Computed values

HgTe$_{2}$Zn (P$\bar{4}$m2), (001) in-plane biaxial strain of +0.5% | Stillinger-Weber (force field) | elastic strain energy: 0.314 meV atom⁻¹ | average in-plane stress (tensile positive): 0.321 GPa